TiCu5Zn2 [I4/mmm, tetragonal]
functional: r2SCAN
reflectivity at 450 nm: 59 %
reflectivity at 550 nm: 54 %
reflectivity at 633 nm: 52 %
reflectivity at 650 nm: 51 %

TaNbMo14 [Cmmm]
functional: r2SCAN
reflectivity at 450 nm: 59 %
reflectivity at 550 nm: 59 %
reflectivity at 633 nm: 60 %
reflectivity at 650 nm: 60 %

TaCoB2 [Pnma, orthorhombic]
functional: r2SCAN
reflectivity at 450 nm: 46 %
reflectivity at 550 nm: 48 %
reflectivity at 633 nm: 52 %
reflectivity at 650 nm: 53 %

SrRh4Sn2 [P4_2/mnm, tetragonal]
functional: r2SCAN
reflectivity at 450 nm: 59 %
reflectivity at 550 nm: 58 %
reflectivity at 633 nm: 58 %
reflectivity at 650 nm: 59 %

Y3Ru2Ge [P4/mmm, tetragonal]
functional: r2SCAN
reflectivity at 450 nm: 43 %
reflectivity at 550 nm: 51 %
reflectivity at 633 nm: 57 %
reflectivity at 650 nm: 57 %

BaPt2GaSi [P4/nmm, tetragonal]
functional: r2SCAN
reflectivity at 450 nm: 52 %
reflectivity at 550 nm: 57 %
reflectivity at 633 nm: 55 %
reflectivity at 650 nm: 56 %

Sc2ZrRh3Ge3 [Amm2]
functional: r2SCAN
reflectivity at 450 nm: 50 %
reflectivity at 550 nm: 46 %
reflectivity at 633 nm: 47 %
reflectivity at 650 nm: 47 %

CoGa2Se4 [P-3m1]
functional: r2SCAN+rVV10
reflectivity at 450 nm: 29 %
reflectivity at 550 nm: 30 %
reflectivity at 633 nm: 27 %
reflectivity at 650 nm: 26 %

Li7In2 [P-3m1, trigonal]
functional: r2SCAN
reflectivity at 450 nm: 28 %
reflectivity at 550 nm: 73 %
reflectivity at 633 nm: 81 %
reflectivity at 650 nm: 82 %

La2CeYN4 [P2/m, monoclinic]
functional: r2SCAN
reflectivity at 450 nm: 27 %
reflectivity at 550 nm: 26 %
reflectivity at 633 nm: 20 %
reflectivity at 650 nm: 18 %

LaPtCu4 [F-43m]
functional: r2SCAN
reflectivity at 450 nm: 54 %
reflectivity at 550 nm: 42 %
reflectivity at 633 nm: 50 %
reflectivity at 650 nm: 50 %

ordered MoTe1.5Se0.5 [Pm, monoclinic]
functional: r2SCAN+rVV10
reflectivity at 450 nm: 43 %
reflectivity at 550 nm: 39 %
reflectivity at 633 nm: 39 %
reflectivity at 650 nm: 38 %

NbRuRhPd [Pmmm, orthorhombic]
functional: r2SCAN
reflectivity at 450 nm: 65 %
reflectivity at 550 nm: 66 %
reflectivity at 633 nm: 67 %
reflectivity at 650 nm: 68 %

Zr2SnGeTe2 [P-4m2]
functional: r2SCAN
reflectivity at 450 nm: 48 %
reflectivity at 550 nm: 49 %
reflectivity at 633 nm: 48 %
reflectivity at 650 nm: 48 %

HfRh4Zn3 [R-3m, rhombohedral]
functional: r2SCAN
reflectivity at 450 nm: 47 %
reflectivity at 550 nm: 51 %
reflectivity at 633 nm: 52 %
reflectivity at 650 nm: 51 %

ordered NbSe0.5S1.5 [R-3m, rhombohedral]
functional: r2SCAN+rVV10
reflectivity at 450 nm: 19 %
reflectivity at 550 nm: 29 %
reflectivity at 633 nm: 41 %
reflectivity at 650 nm: 42 %